DFT results

DFT-LDA run on Pd2Pt3, (110)-oriented film, slab thickness ca. 8 Å, Miller indices {100} in the underlying cubic lattice, Ni substitution at the outermost Pd positions finished: electron work function = 5.6 eV
rMS-RPBEl run on tetragonal Bi4Hf5 (I4/m), neutral Hf monovacancy (13-fold site), 27-atom supercell, Bi-rich conditions (remark: doubtful: it includes the strain energy of another functional's geometry) finished: E_f = 1.3 eV
PET-MAD-S 1.6+D3(BJ) (machine-learned potential) run on 1T-HfSe2 (P-3m1), sheet, 4 layers finished: cleaving energy = 0.3 J/m^2
SOGGA run on tetragonal Cu3Ga4La (P4/mmm), neutral H at an interstitial site, 32-atom cell, μi = μi(pure element) (remark: doubtful: it includes the strain energy of another functional's geometry) finished: E_f = -0.4 eV
OFR2 run on WAl3 (Pmm2), neutral Al vacancy (site 1 of 3), 32-atom cell finished: electronic density of states near the Fermi level (within about 0.4 eV) = 0.383 states/eV per atom
rev-vdW-DF2 run on trigonal Al3AuLa3Si2 (P31m), neutral antisite Al on the Si sublattice, 27-atom cell, μi = μi(pure element) (remark: doubtful: it includes the strain energy of another functional's geometry) finished: E_f = 0.5 eV
HSE run on triclinic ordered In0.875Al0.125Sb (P1), neutral Sb monovacancy (site 3 of 8), 32 atoms/cell finished: calculated energy gap between occupied and unoccupied states = 0.000 eV
SevenNet-l3i5 (machine-learned potential) run on rhombohedral BCl2CsO3Zn2 (R32) finished: isotropic shear modulus μ (Hill approximation) = 11.12 GPa, polycrystalline Young's modulus (Hill) = 28.81 GPa, elastic constant C11 = 74.86 GPa, elastic constant C12 = 30.32 GPa, elastic constant C13 = 12.67 GPa, elastic constant C33 = 16.39 GPa